Simulation summary

| Formula | Space group | System | Method | Remark | Result |
|---|---|---|---|---|---|
| triclinic SnSi$_{6}$CGe$_{6}$ | P1 | - | r2SCAN | - | DOS near E$_{F}$ (about ±0.4 eV) 0.067 states/eV per atom |
| LiAgGa2Se4 | I-4 | I substituting for Se, 1 in 20 | r2SCAN | - | substitution energy E$_{sub}$ 1.79 eV |
| orthorhombic Na$_{3}$Sr$_{2}$CaSb$_{2}$Bi | Amm2 | neutral Na vacancy ($\mathrm{V_{Na}}$) (site 2 of 2), periodic cell with 36 atoms | HSE06 | doubtful | net spin magnetic moment per cell 0.001 μ_B; largest on-site spin moment 0.121 μ_B |
| SrZnRhSn2 | P4/nmm | (100) surface, 4.6 Å film | r2SCAN | - | electron work function 3.48 eV |
| orthorhombic Ti$_{5}$Ni$_{6}$Al | Immm | - | vdW-DF2 | doubtful: it includes the strain energy of another functional's geometry | E$_{form}$ -0.40 eV/atom |
| ZrTiSi2Se2 | P4mm | neutral Se-on-Si antisite, 24-atom cell, from the pure elements | HSE06 | doubtful: it includes the strain energy of another functional's geometry | ΔE$_{f}$ 0.69 eV |
| triclinic In$_{6}$GaAs$_{7}$ | P1 | Te-for-As substitution ($\mathrm{Te_{As}}$) (site 3 of 4), substituted fraction x = 1/14 | r2SCAN | doubtful | substitution energy E$_{sub}$ 0.57 eV |
| tetragonal Pt$_{4}$CoCuAl$_{6}$ | I4/mmm | - | r2SCAN-L | - | DOS near E$_{F}$ (about ±0.4 eV) 0.358 states/eV per atom |
| Y2GeAs | Cmcm | (010) surface, 11.1 Å film | LDA | - | electron work function 4.13 eV |
| monoclinic HfGe$_{2}$SiO$_{8}$ | Pm | - | r2SCAN | - | length of lattice vector a 4.453 Å; unit cell dimension b 2.913 Å; c-axis lattice parameter 8.977 Å |
| rhombohedral BiAlO3 | R3c | - | evGW0@r2SCAN | - | calculated width of the largest electronic gap close to E$_{F}$ 4.009 eV; calculated energy of the lowest unoccupied state relative to the highest occupied state 4.009 eV |
| orthorhombic K$_{5}$H$_{4}$F | Immm | Cl-for-F substitution ($\mathrm{Cl_{F}}$), substituted fraction x = 1/5 | PBEsol | - | calculated width of the largest electronic gap close to E$_{F}$ 3.481 eV; calculated energy of the lowest unoccupied state relative to the highest occupied state 3.481 eV |